Calculated properties

We ran a collision-limit estimate on r2SCAN-D4//PBE0-D3(BJ) on the gas-phase reaction GeMe3(OtBu) → GeMe2(OtBu) + Me (remark: not checked against measurements) and found that its upper-bound log10 k(p→∞) at 200 °C, with k in s⁻¹ is -14.7, its upper-bound log10 k(p→∞) at 300 °C, with k in s⁻¹ is -8.9 and its upper-bound log10 k(p→∞) at 400 °C, with k in s⁻¹ is -4.8.
When the gas-phase reaction [In(vinyl)Cl2]2 → 2 In(vinyl)Cl2 is calculated with a collision-limit estimate on ωB97M-V//PBE0-D3(BJ) (remark: not checked against measurements), the upper-bound log10 k(p→∞) at 200 °C, with k in s⁻¹ is 5.0, the upper-bound log10 k(p→∞) at 300 °C, with k in s⁻¹ is 7.4 and the upper-bound log10 k(p→∞) at 400 °C, with k in s⁻¹ is 9.2.
When the gas-phase reaction [SiCl2]2 → 2 SiCl2 is calculated with a collision-limit estimate on ωB97M(2)//PBE0-D3(BJ) (remark: not checked against measurements), the upper-bound log10 k(p→∞) at 200 °C, with k in s⁻¹ is 8.5, the upper-bound log10 k(p→∞) at 300 °C, with k in s⁻¹ is 10.1 and the upper-bound log10 k(p→∞) at 400 °C, with k in s⁻¹ is 11.3.
When the gas-phase reaction CoCp(CO)(SMe2) → CoCp(SMe2) + CO is calculated with a collision-limit estimate on CCSD(T)//PBE0-D3(BJ) (remark: not checked against measurements; a ground state's spin is unsure; a large T1 diagnostic), the upper-bound log10 k(p→∞) at 200 °C, with k in s⁻¹ is 0.2, the upper-bound log10 k(p→∞) at 300 °C, with k in s⁻¹ is 3.6 and the upper-bound log10 k(p→∞) at 400 °C, with k in s⁻¹ is 5.9.
We ran a collision-limit estimate on ωB97M(2)//PBE0-D3(BJ) on the gas-phase reaction SiEt2 → SiEt + Et (remark: not checked against measurements) and found that its upper-bound log10 k(p→∞) at 200 °C, with k in s⁻¹ is -13.3, its upper-bound log10 k(p→∞) at 300 °C, with k in s⁻¹ is -7.6 and its upper-bound log10 k(p→∞) at 400 °C, with k in s⁻¹ is -3.5.
We ran a collision-limit estimate on ωB97M(2)//PBE0-D3(BJ) on the gas-phase reaction Mo(C6H6)2 → Mo(C6H6) + C6H6 (remark: not checked against measurements) and found that its upper-bound log10 k(p→∞) at 200 °C, with k in s⁻¹ is -22.1, its upper-bound log10 k(p→∞) at 300 °C, with k in s⁻¹ is -14.9 and its upper-bound log10 k(p→∞) at 400 °C, with k in s⁻¹ is -9.9.
We ran a collision-limit estimate on CCSD(T)//PBE0-D3(BJ) on the gas-phase reaction Zr(MeCp)F3 → Zr(MeCp)F2 + F (remark: not checked against measurements) and found that its upper-bound log10 k(p→∞) at 200 °C, with k in s⁻¹ is -51.4, its upper-bound log10 k(p→∞) at 300 °C, with k in s⁻¹ is -39.5 and its upper-bound log10 k(p→∞) at 400 °C, with k in s⁻¹ is -31.1.
When the gas-phase reaction SF → S + F is calculated with a collision-limit estimate on CCSD(T)//PBE0-D3(BJ) (remark: not checked against measurements), the upper-bound log10 k(p→∞) at 200 °C, with k in s⁻¹ is -22.1, the upper-bound log10 k(p→∞) at 300 °C, with k in s⁻¹ is -15.6 and the upper-bound log10 k(p→∞) at 400 °C, with k in s⁻¹ is -11.0.
We ran a collision-limit estimate on CCSD(T)//PBE0-D3(BJ) on the gas-phase reaction Hf(SiH3)(NMe2)3 → Hf(NMe2)3 + SiH3 (remark: not checked against measurements) and found that its upper-bound log10 k(p→∞) at 200 °C, with k in s⁻¹ is -14.7, its upper-bound log10 k(p→∞) at 300 °C, with k in s⁻¹ is -8.9 and its upper-bound log10 k(p→∞) at 400 °C, with k in s⁻¹ is -4.9.
We ran a collision-limit estimate on CCSD(T)//PBE0-D3(BJ) on the gas-phase reaction SnH2(NMe2)2 → SnH(NMe2)2 + H (remark: not checked against measurements) and found that its upper-bound log10 k(p→∞) at 200 °C, with k in s⁻¹ is -15.6, its upper-bound log10 k(p→∞) at 300 °C, with k in s⁻¹ is -9.9 and its upper-bound log10 k(p→∞) at 400 °C, with k in s⁻¹ is -5.9.
We ran a collision-limit estimate on ωB97M-V//PBE0-D3(BJ) on the gas-phase reaction [LaI3]2 → 2 LaI3 (remark: not checked against measurements) and found that its upper-bound log10 k(p→∞) at 200 °C, with k in s⁻¹ is -3.1, its upper-bound log10 k(p→∞) at 300 °C, with k in s⁻¹ is 0.9 and its upper-bound log10 k(p→∞) at 400 °C, with k in s⁻¹ is 3.7.
We ran a collision-limit estimate on ωB97M(2)//PBE0-D3(BJ) on the gas-phase reaction Ta(NtBu)(OEt)3 → Ta(NtBu)(OEt)2 + OEt (remark: not checked against measurements) and found that its upper-bound log10 k(p→∞) at 200 °C, with k in s⁻¹ is -31.1, its upper-bound log10 k(p→∞) at 300 °C, with k in s⁻¹ is -21.9 and its upper-bound log10 k(p→∞) at 400 °C, with k in s⁻¹ is -15.5.